Calculations on the gas-phase reaction MoH2Cp2 + C6H5OH → MoH2(OC6H5)Cp + CpH (second reactant: a molecular model of a phenolic hydroxyl; surface modeled: an oxidised carbon mask, or a resist) with transition-state theory with Eckart tunneling on PW6B95-D3(BJ)//ωB97X-D3(BJ) (remark: not checked against measurements; part of the path wasn't followed, so the barrier may be higher) yield a log10(k_∞/cm³ molecule⁻¹ s⁻¹) at 100 °C of -38.9, a log10(k_∞/cm³ molecule⁻¹ s⁻¹) at 200 °C of -34.0, a log10(k_∞/cm³ molecule⁻¹ s⁻¹) at 300 °C of -30.8 and a log10(k_∞/cm³ molecule⁻¹ s⁻¹) at 400 °C of -28.5.